Computed values

HISS gives the chlorine-on-oxygen substitutional defect in InGaZnO4 (amorphous) (at an O site originally bonded to Zn at 1.96 Å, In at 2.03 Å, In at 2.08 Å) (remark: a learned potential made the glass; not checked against measurements; one site in one model; the ion has left its site, so it's more like an interstitial near a neutral vacancy) a charge-state transition level (+1/-1) under the CBM of 0.24 eV.
rev-vdW-DF2 gives vanadium on B's site in free-standing monolayer h-BN (remark: the conduction band edge is a weakly bound state; such values missed their lab check) a charge-state transition level (+1/0) under the CBM of 3.62 eV and a charge-state transition level (0/-1) under the CBM of 0.74 eV.